{"formula": "ZrMnGe", "sg": "Pnma", "case": "(013) surface", "xc": "r2SCAN", "surface energy [J/m^2]": 1.89}